Simulation summary

* Ge-monolayer-covered Si(001)-(2×1), H-terminated except at the reaction site, reaction SnH2* → Sn* + H2(g) (elimination from an adsorbed fragment; the group's H leaves with one of its own H atoms) bridging neighbouring atoms of two dimers in one row (Ge and Ge), 2.36 nm² cell: transition-state theory on HSE06-D3(BJ)//r2SCAN+rVV10 (remark: not checked against measurements) log10(k/s⁻¹) at 400 °C 1.5, log10(k/s⁻¹) at 600 °C 4.2, log10(k/s⁻¹) at 800 °C 6.0, log10(k/s⁻¹) at 1000 °C 7.2
* Al(CH3)3 on the Al/Ni-terminated (110) surface of NiAl at an initial Cl coverage of 7.5 atoms nm⁻², 0.94 nm² cell: rev-vdW-DF2 (remark: this method missed its lab check on clean surfaces; it binds differently on the clean surface) shift in adsorption energy vs. the clean surface (positive if weaker) 0.34 eV